Crystal & Symmetry & Case & Method & Remark & Result \\
\hline
Mn3Fe & Pmmm & (010) surface & DFT (r2SCAN) & - & surface energy γ 1.8 J/m^2 \\
Bi2 S2 Te1 & #160 & - & r2SCAN+rVV10 & - & lattice thermal conductivity along the a axis at 300 K from the Boltzmann transport equation with r2SCAN 2.12 W m-1 K-1; κL along b at 300 K (r2SCAN, phonon BTE) 2.12 W m-1 K-1; κL,c(300 K) from DFT (r2SCAN) + phonon BTE 0.83 W m-1 K-1; cutoff MFP giving half of the total lattice thermal conductivity at 300 K by the BTE with the r2SCAN meta-GGA 41.3 nm; r2SCAN-BTE orientationally averaged lattice thermal conductivity at 300 K in the isotopically pure limit 1.70 W m-1 K-1; four-phonon scattering fraction for heat-carrying modes at 300 K from the Boltzmann transport equation with r2SCAN 8.3 % \\
Co2 Ge1 Te1 Zr2 & #160 & (0001) face, ISPIN = 1 & DFT (r2SCAN) & may be polar & surface energy γ 1.5 J/m^2 \\
As1 Ga1 Se1 Si1 & #12 & - & vdW-DF3-opt2 & - & volume 24 Å^3/atom \\